Simulation summary

Compound	Symmetry	System	Theory	Remark	Result
MoW₂Ge₃Si₃	Cm	neutral Ge vacancy (next to 2 Ge, 2 Mo, 3 Si and 3 W), supercell of 27 atoms	DFT-LDA	-	N(E) within ~0.4 eV of E_F 0.353 states/eV per atom
Ti2WMn3	P4/mmm	-	optB86b-vdW	doubtful: the average over energy may be far from the value at the Fermi level itself, and can even change the other way	N(E) within ~0.4 eV of E_F 0.678 states/eV per atom
InZn₃ScO₆	R3m	neutral O vacancy (site 4 of 6), supercell of 33 atoms	r²SCAN	-	avg. 1NN radial relaxation around the defect (+ outward, − inward) -0.054 Å; largest atomic shift in the host crystal 0.074 Å
Pt5S4Se3Te3	P1	Cl substituting for S (site 4 of 4), 1 in 8	r²SCAN	doubtful: it includes the strain energy of another functional's geometry	substitution energy -0.07 eV
InSb	P3m1	substitutional Bi impurity at the Sb site, 1 out of 18	r²SCAN	-	lattice constant a 4.633 Å; unit-cell edge length c 7.638 Å; average distance from the dopant site to its 4 nearest neighbors 2.900 Å; change in cell volume per atom 0.863 %
4Hb-TaS₂	P6₃/mmc	substitutional Sb impurity at the Ta site (site 1 of 2), 1 out of 12	rVV10	-	N(E) within ~0.4 eV of E_F 0.536 states/eV per atom
ZrIr5P	P4/mmm	-	r2SCAN+SOC	-	N(E) within ~0.4 eV of E_F 0.550 states/eV per atom
(001) MnMo₅Nb₆ surface	Immm	13.4 Å slab	r²SCAN	-	average distance from each atom to its closest neighbor 2.703 Å; geometric slab thickness excluding atomic radii 11.18 Å; separation of the closest pair of atoms 2.644 Å
(010) GaY₃Se₂ surface	Immm	11.5 Å slab	HSEsol	-	calculated band-gap energy 0.00 eV
Hg₃STe₂	Imm2	-	HSE	-	calculated band-gap energy 0.00 eV
M'-TaGdO₄	-	substitutional vanadium impurity at the Ta site, 1 out of 4	SOGGA	-	net μ_spin per cell 28 Bohr magnetons; largest local magnetic moment (spin contribution) 6.785 Bohr magnetons
SrAg3Ga2	P-1	neutral C interstitial, 24-atom cell, from the pure elements	SOGGA	doubtful: it includes the strain energy of another functional's geometry	defect formation energy 2.97 eV
(110) CuMoTi₂ surface	Fm3̄m	8.7 Å slab	HSE	-	work function φ 4.41 eV
Mn₃Ta	P3m1	neutral Ta vacancy (next to 12 Mn and 4 Ta), supercell of 36 atoms	GGA-PBEsol	not the ground state	N(E) within ~0.4 eV of E_F 1.280 states/eV per atom; degree of spin polarisation around E_F -4.31 %; net μ_spin per cell 8.462 Bohr magnetons; largest local magnetic moment (spin contribution) 2.837 Bohr magnetons
Sn₂Al₃CoLa₃	P31m	neutral La vacancy, supercell of 27 atoms	r²SCAN	-	largest atomic shift in the host crystal 0.164 Å
(010) CuAgBa₂ surface	P2₁/m	9.3 Å slab	MS-B86bl	-	N(E) within ~0.2 eV of E_F 0.785 states/eV per atom
BiSn₄La₃	I4/mcm	neutral La vacancy (8-fold site), supercell of 32 atoms	r²SCAN	-	N(E) within ~0.4 eV of E_F 0.478 states/eV per atom
RhPdZnGa	F-43m	(110) surface, 12.7 Å film	GGA-PBEsol	-	N(E) within ~0.2 eV of E_F 0.339 states/eV per atom
Sc3GeTe2	Fddd	-	HSE	-	N(E) within ~0.4 eV of E_F 0.341 states/eV per atom
(101̄0) Zn₄Sc₃Si₂ surface	P6̄2m	22.2 Å slab	HISS	doubtful: it includes the strain energy of another functional's geometry	surface energy γ 1.60 J m-2
SrBiBS4	P-1	neutral H interstitial, 28-atom cell, from the pure elements	vdW-DF-cx	doubtful: it includes the strain energy of another functional's geometry	defect formation energy 1.08 eV
Pb3SnO6	R-3	(11-20) surface, 11.9 Å film	MACE-MPA-0 (machine-learned potential)	-	surface energy γ 0.61 J m-2
(010) CaLi₂I₄ surface	C2/m	11.4 Å slab	r²SCAN	-	ionization potential (IP) 6.09 eV
(100) Sc₅GeTe₄ surface	I4/m	9.1 Å slab	DFT-LDA	doubtful: it includes the strain energy of another functional's geometry	surface energy γ 0.96 J m-2